Computed values

bromine–platinum neutral-atom pair in isolation, lowest-energy electronic state found / scalar-relativistic r2SCAN / HOMO energy at 1.4 Å -5.06 eV / HOMO energy at 1.5 Å -5.08 eV / HOMO energy at 1.6 Å -5.16 eV / HOMO energy at 1.8 Å -5.41 eV / HOMO energy at 2 Å -5.68 eV / HOMO energy at 2.2 Å -5.94 eV
beryllium–technetium neutral-atom pair in isolation, lowest-energy electronic state found / scalar-relativistic r2SCAN / HOMO energy at 0.1 Å -4.55 eV / HOMO energy at 0.125 Å -4.66 eV / HOMO energy at 0.15 Å -4.75 eV / HOMO energy at 0.2 Å -4.86 eV / HOMO energy at 0.25 Å -4.92 eV / HOMO energy at 0.3 Å -3.96 eV
an isolated pair of neutral Ge and Tl atoms, lowest electronic state found / scalar-relativistic r2SCAN / HOMO energy at 2.4 Å -4.76 eV
an isolated pair of neutral He and Pt atoms, lowest electronic state found / scalar-relativistic r2SCAN / HOMO energy at 2.4 Å -5.27 eV / HOMO energy at 2.6 Å -5.28 eV